Calculated properties

HSE06 run on Cd-doped tetragonal (P42/nmc) ZrO2 with Cd on 3.12% of cation sites and compensating vacancies on 1.56% of O sites, cell and ions relaxed to zero stress, single Zr31CdO63 SQS cell (remark: not checked against measurements) finished: ε_∞ (mean) = 4.70